crystal & symmetry & case & theory & remark & result \\
\hline
Fe3Si & Fm-3m & no spin & r2SCAN & - & electronic density of states near the Fermi level (within about 0.4 eV) 2.139 states/eV per atom \\
Pb5Ge6C & Pm & - & LDA & - & electronic density of states near the Fermi level (within about 0.4 eV) 0.409 states/eV per atom \\
Ti8C2N3 & C2/m & biaxially strained by +0.75% in the (001) plane & TM & - & electronic density of states near the Fermi level (within about 0.4 eV) 0.523 states/eV per atom \\
zirconium molybdenum sulfide ZrMo3S8 & Imm2 & biaxially strained by +2% in the (010) plane & LDA & doubtful: the average over energy may be far from the value at the Fermi level itself, and can even change the other way & electronic density of states near the Fermi level (within about 0.4 eV) 0.329 states/eV per atom \\
silver tin selenide Ag4Sn3Se8 & R-3m & - & r2SCAN & - & electronic density of states near the Fermi level (within about 0.4 eV) 0.249 states/eV per atom \\
hafnium niobium sulfide HfNbS4 & P-3m1 & - & MS1 & - & electronic density of states near the Fermi level (within about 0.4 eV) 0.341 states/eV per atom \\
L12 CrPd3 & Pm-3m & biaxially strained by -0.8% in the (001) plane & r2SCAN+rVV10 & - & electronic density of states near the Fermi level (within about 0.4 eV) 1.076 states/eV per atom; largest atomic spin magnetic moment 3.516 Bohr magnetons; E(ε) − E(0) 0.964 meV/atom; mean in-plane stress σ_∥ (positive = tensile) -1.422 GPa \\
vanadium hafnium niobium oxide VHf2NbO8 & Cmm2 & - & optB88-vdW & - & electronic density of states near the Fermi level (within about 0.4 eV) 0.318 states/eV per atom; spin polarisation in the vicinity of the Fermi level 98.72 %; largest atomic spin magnetic moment 1.726 Bohr magnetons \\
Ti2WSi3C6 & P3m1 & fixed Hf2WSi3C6 cell & PBEsol & - & electronic density of states near the Fermi level (within about 0.4 eV) 0.261 states/eV per atom \\
tungsten gallium carbide W3GaC2 & P63/mmc & - & r2SCAN & - & electronic density of states near the Fermi level (within about 0.4 eV) 0.587 states/eV per atom \\
neptunium telluride Np2Te5 & P42/nmc & +0.5% axial strain in the [110] direction & HSE06 & - & electronic density of states near the Fermi level (within about 0.4 eV) 0.536 states/eV per atom; spin polarisation in the vicinity of the Fermi level 46.99 %; largest atomic spin magnetic moment 3.718 Bohr magnetons \\
nickel silicide NiSi & Pmmn & - & r2SCAN & - & electronic density of states near the Fermi level (within about 0.4 eV) 0.261 states/eV per atom \\